First-principles data

Compound; Case; Method; Remark; Result
antiparallel bilayer of WS2 on MoS2 midway between AbA BaB and AbA CbC stacking; bottom-up stacking notation, uppercase anions, strained into a commensurate 1×1 cell; rev-vdW-DF2; not checked against measurements; electrostatic potential difference (vacuum above minus vacuum below) 30.8 mV
parallel bilayer of MgCl2 on H-MoTe2 in AbA BcA stacking; bottom-up stacking notation, uppercase anions, strained into a commensurate 1×1 cell; optB86b-vdW; not checked against measurements; "electrostatic potential difference (vacuum above minus vacuum below) 177.5 mV; in-plane rigid-layer mode frequency 16.9 1/cm; rigid-layer breathing mode frequency 34.7 1/cm"
antiparallel SnS2/HfS2 heterobilayer with AbC AcB stacking (SnS2 on top); bottom-up stacking notation, uppercase anions, strained into a commensurate 1×1 cell; HSE06-D3(BJ) on r²SCAN+rVV10 geometries; not checked against measurements; electrostatic potential difference (vacuum above minus vacuum below) -1.3 mV
4-layer stack of MoSi2N4 in AbBcBbA BcCaCcB CaAbAaC AbBcBbA stacking; registry given bottom first, anions in caps; HSE06-D3(BJ) on r²SCAN+rVV10 geometries; not checked against measurements; "electrostatic potential difference (vacuum above minus vacuum below) 382.1 mV; out-of-plane 2D polarisation (positive upwards) 3.383 pC/m"